CaMg8Pd4 (space group C2/m) was studied in PBEsol, where its DOS within ~0.4 eV of E_F equals 0.416 states/eV per atom.

Within HSE12, Ti2CoGa (space group P4/mmm) is found to have a DOS within ~0.4 eV of E_F of 0.372 states/eV per atom.

A neutral Te vacancy (VTe) in a sheet of Ti2SiAsTe2 (24-site supercell) was studied in LDA, where its DOS within ~0.4 eV of E_F equals 0.505 states/eV per atom.

A neutral N vacancy in Hf6NO (space group R-3) (32-atom cell) was studied in r2SCAN+SOC, where its DOS within ~0.4 eV of E_F equals 0.471 states/eV per atom.

The (11-20) surface of KBiSeTe (space group R3m) (10.9 Å film) was studied in HSE06, where its calculated minimum direct band gap equals 1.775 eV.

Within HSE06, Sn2GeSi9 (space group P3m1) is found to have a DOS within ~0.4 eV of E_F of 0.054 states/eV per atom.

The (110) surface plane of Ta3Ru2Al (space group P4/mmm) (4.2 Å slab) was studied in PBEsol, where its DOS within ~0.2 eV of E_F equals 1.057 states/eV per atom.

The (110) surface plane of Sc5Ag4In (space group P4/mmm) (4.8 Å slab) was studied in PBEsol, where its DOS within ~0.2 eV of E_F equals 1.266 states/eV per atom.

Within PET-OMat-S (machine-learned potential), Zr5Ag (space group P4/mmm) is found to have a cell volume per atom of 22 Å^3/atom.

Within TASK, the (010) surface plane of MgPb2SSe2 (space group Imm2) (11.8 Å slab) is found to have a valence band maximum below the vacuum level of 4.3 eV.

NbMoSi (space group Pnma) was studied in HSE12s, where its DOS within ~0.4 eV of E_F equals 0.549 states/eV per atom.

The (001) surface plane of Pd6Au3In2Sb (space group Immm) (12.9 Å slab) was studied in r2SCAN, where its DOS within ~0.2 eV of E_F equals 0.408 states/eV per atom.

Within MACE-MPA-0 (machine-learned potential), Bi substituting for Zn (BiZn) in wurtzite zinc telluride (site fraction 1/18) is found to have a ΔE_sub of 1.6 eV.

The (110) surface plane of IrCoGe2 (space group Fm-3m) (8.5 Å slab) was studied in r2SCAN, where its DOS within ~0.2 eV of E_F equals 0.505 states/eV per atom and its largest on-site spin moment equals 1.530 μ_B.

Within r2SCAN+SOC, Bi substituting for Ta (BiTa) (site 2 of 2) in Ta3W4Mo (space group P4/mmm) (site fraction 1/12) (remark: doubtful: it includes the strain energy of another functional's geometry) is found to have a ΔE_sub of 3.8 eV.

Within r2SCAN, Eu substituting for Ba (EuBa) in BaLaTe2 (space group R3m) (site fraction 1/7) is found to have a DOS within ~0.4 eV of E_F of 0.567 states/eV per atom, a spin polarization P close to the Fermi level of 10.03 %, a net spin magnetisation per cell of 7.502 μ_B and a largest on-site spin moment of 6.605 μ_B.

N substituting for C (NC) in Nb2AuC (space group P6_3/mmc) (site fraction 1/8) was studied in PBEsol, where its DOS within ~0.4 eV of E_F equals 0.514 states/eV per atom.

Within optB88-vdW, RbLiTeCl6 (space group P312) is found to have an average electron effective mass of 1.76 m_e.

A neutral native Zr interstitial (Zr(i)) in NaCuZr2F11 (space group P-1) (30-site supercell) was studied in r2SCAN, where its maximum host-atom displacement Δr_max equals 3.067 Å.

Within PBEsol, the (110) surface plane of Zr2Pt3Si4 (space group Cmce) (5.1 Å slab) is found to have a surface energy per unit area of 1.7 J m⁻².

Within HSE12, the (11-20) surface of MnMoP2 (space group P63/mmc) (4.8 Å film) is found to have a DOS within ~0.2 eV of E_F of 0.178 states/eV per atom, a spin polarization P close to the Fermi level of 20.95 % and a largest on-site spin moment of 3.639 μ_B.

Within optPBE-vdW, the (101) surface plane of V5Cr4Zn (space group P4/mmm) (11.4 Å slab) (remark: doubtful: it includes the strain energy of another functional's geometry) is found to have a surface energy per unit area of 2.9 J m⁻².

The (10-10) surface plane of Ti3In3Al2 (space group P-62m) (12.8 Å slab) was studied in r2SCAN, where its DOS within ~0.2 eV of E_F equals 0.651 states/eV per atom.

Within r2SCAN+D3(BJ)-ATM, the (010) surface plane of BeZn2S3 (space group Imm2) (11.0 Å slab) is found to have a surface energy per unit area of 0.7 J m⁻².

Within OFR2, a neutral Zr vacancy (14-fold site) in Zr6IrTe2 (space group P31m) (27-atom cell, from the pure elements) (remark: doubtful: it includes the strain energy of another functional's geometry) is found to have a defect formation energy of 2.7 eV.

Ta substituting for V in Zr2V3Ir (space group R-3m) (1 in 12) was studied in r2SCAN, where its ΔE_sub equals 0.2 eV.

The (100) surface plane of AuCu2NiSn2 (space group C2/m) (13.0 Å slab) was studied in r2SCAN, where its surface energy per unit area equals 0.9 J m⁻².

Within r2SCAN, Se substituting for S (SeS) in rocksalt scandium monosulphide (space group Fm-3m) (Se doping level: 6.25%) (remark: doubtful: the k-mesh, or the interpolation on it, may be too coarse) is found to have a mean distance between the dopant and its 6 nearest neighbours of 2.722 Å.

The (100) surface plane of BaAu2GaGe (space group P4/nmm) (4.6 Å slab) was studied in r2SCAN, where its nearest-neighbor distance averaged over all atoms equals 2.651 Å, its slab thickness between the outermost nuclei equals 3.093 Å and its shortest interatomic distance equals 2.457 Å.

Cu substituting for Cd in CdZn3S3Se (space group Pma2) (1 in 4) was studied in PBEsol, where its ΔE_sub equals 1.2 eV.

A neutral Rh-on-Ge antisite (9-fold site) in ZrRh6Ge4 (space group P-6m2) (33-atom cell) was studied in PBEsol, where its DOS within ~0.4 eV of E_F equals 0.667 states/eV per atom.

A neutral Sn vacancy in ZrRuFeSn (space group F-43m) (32-atom cell, from the pure elements) was studied in r2SCAN+rVV10 (remark: doubtful: the cells may be in different spin or electronic states, so their differences needn't come from the stated change), where its defect formation energy equals 5.8 eV.